DFT results

Q: What does harmonic transition-state theory on r2SCAN+rVV10//rev-vdW-DF2 give for the reaction N2O* → N2* + O* on Mo(110) precovered with 2.3 (Cp) per nm² (1.75 nm² cell) (remark: the same calculation in rev-vdW-DF2 missed its lab check on clean surfaces' barriers)?
A: The common logarithm of the rate constant of the back reaction in s⁻¹ per site, at 300 °C and unit coverages is -15.9 and the log10(sr) at 300 °C, with sr the reactive sticking coefficient without blocking by the layer is 0.0.

Task: estimate the harmonic transition-state theory on RPBE//rev-vdW-DF2 result for the reaction IrCl* → Ir* + Cl* on Al/Ir-terminated IrAl(110) precovered with 6.8 Al(CH3) per nm² (cell cross-section 1.02 nm^2) (remark: the layer rearranges into a higher form than its reference, and a lower one may exist; an adsorbed state may be short-lived; only an estimate, as no saddle converged).
Answer: common logarithm of the rate constant of the back reaction in s⁻¹ per site, at 300 °C and unit coverages 13.1

Task: estimate the harmonic transition-state theory on RPBE//rev-vdW-DF2 result for the reaction Si2H6* → 2 SiH3* on Ni-terminated δ-Ni2Si(100) (axes b < a < c) precovered with 2.9 PF3 per nm² (cell cross-section 1.05 nm^2) (remark: the layer rearranges into a higher form than its reference, and a lower one may exist; the barrier may be too high, as the path starts above the reactants' lowest state; the saddle has no imaginary mode on a rigid slab; the barrier may be too low, as DFT didn't follow the whole path; an earlier saddle may be higher).
Answer: common logarithm of the rate constant of the back reaction in s⁻¹ per site, at 300 °C and unit coverages 0.5

Q: What does harmonic transition-state theory on optB88-vdW//rev-vdW-DF2 give for decomposition of SiH3CH3* to CH3* + SiH3* on t-MoSi2(112) with Si termination and a precoverage of 6.5 Br/nm² (cell cross-section 1.24 nm^2) (remark: the same calculation in rev-vdW-DF2 missed its lab check on clean surfaces' barriers; the surface itself rearranges; the layer rearranges into a higher form than its reference, and a lower one may exist; the layer has a lower arrangement that the search missed)?
A: The common logarithm of the rate constant of the back reaction in s⁻¹ per site, at 300 °C and unit coverages is -11.4.

Task: estimate the harmonic transition-state theory on rev-vdW-DF2 result for SiH4(ad) → SiH3(ad) + H(ad) on RuSi(110) (CsCl prototype, Ru/Si-terminated) with TMM precoverage 2.1 nm⁻² (0.97 nm² cell, tmm: trimethylenemethane) (remark: this method missed its lab check on clean surfaces' barriers).
Answer: common logarithm of the rate constant of the back reaction in s⁻¹ per site, at 300 °C and unit coverages 9.1 and log10(sr) at 300 °C, with sr the reactive sticking coefficient without blocking by the layer 0.0

Q: What does harmonic transition-state theory on r2SCAN+rVV10//rev-vdW-DF2 give for the reaction CH3CHCH2NCH3* → CH3CHCHNCH3* + H* on Al/Cu-terminated θ-CuAl2(101) (remark: the same calculation in rev-vdW-DF2 missed its lab check on barriers)?
A: The common logarithm of the rate constant of the back reaction in s⁻¹ per site, at 300 °C and unit coverages is 2.0.

Q: What does harmonic transition-state theory on r2SCAN+rVV10//rev-vdW-DF2 give for the reaction RhCp(CO)* → Rh(CO)* + (Cp)* on Rh(100) (remark: the same calculation in rev-vdW-DF2 missed its lab check on barriers)?
A: The common logarithm of the rate constant of the back reaction in s⁻¹ per site, at 300 °C and unit coverages is 5.0.

Q: What does harmonic transition-state theory on RPBE//rev-vdW-DF2 give for the reaction SiH2I2* → SiHI2* + H* on Si-terminated TaSi2(10-12) precovered with 7.9 Br per nm² (1.53 nm² cell) (remark: the surface itself rearranges; the layer has a lower arrangement that the search missed; the layer rearranges into a higher form than its reference, and a lower one may exist; may include a further rebuilding of the surface; the barrier may be far too high, as the top wasn't joined to the reactant; no saddle, as the path falls straight to the products)?
A: The common logarithm of the rate constant of the back reaction in s⁻¹ per site, at 300 °C and unit coverages is -2.2.

Task: estimate the harmonic transition-state theory on r2SCAN+rVV10//rev-vdW-DF2 result for the reaction AlCpI2* → AlCpI* + I* on Al/Co-terminated CoAl(110) (remark: the same calculation in rev-vdW-DF2 missed its lab check on barriers; an adsorbate's ring lies on the surface, and has nearly left its metal; close to its periodic image, so may depend on the cell's size; the slab's lower magnetic state isn't used).
Answer: common logarithm of the rate constant of the back reaction in s⁻¹ per site, at 300 °C and unit coverages 7.4

Task: estimate the harmonic transition-state theory on rev-vdW-DF2 result for SiH2Cl2* dissociating to SiHCl2* + H* on Co/Si-terminated CoSi(100) at 1.3 iPr-amd/nm² (1.56 nm² cell, iPr-amd: N,N'-diisopropylacetamidinate) (remark: this method missed its lab check on clean surfaces' barriers).
Answer: common logarithm of the rate constant of the back reaction in s⁻¹ per site, at 300 °C and unit coverages 9.0 and log10(sr) at 300 °C, with sr the reactive sticking coefficient without blocking by the layer 0.0

Q: What does harmonic transition-state theory on r2SCAN+rVV10//rev-vdW-DF2 give for the reaction SiClN(C(CH3)(NCH3))(CH3)* → Me-amd* + SiCl* on Sc/Si-terminated ScSi(010) (axes c < a < b) (Me-amd: N,N'-dimethylacetamidinate) (remark: the same calculation in rev-vdW-DF2 missed its lab check on barriers; a bond is so stretched that an adsorbate may be little more than its pieces; the barrier may be far too high, as the path may not begin at the reactant's lowest pose)?
A: The common logarithm of the rate constant of the back reaction in s⁻¹ per site, at 300 °C and unit coverages is -3.4.

Task: estimate the harmonic transition-state theory on r2SCAN+rVV10//rev-vdW-DF2 result for the reaction NH3* → NH2* + H* on Ir(111) precovered with 1.9 hfac per nm² (1.61 nm² cell, hfac: hexafluoroacetylacetonate) (remark: the same calculation in rev-vdW-DF2 missed its lab check on clean surfaces' barriers; the layer rearranges into a higher form than its reference, and a lower one may exist).
Answer: common logarithm of the rate constant of the back reaction in s⁻¹ per site, at 300 °C and unit coverages 2.3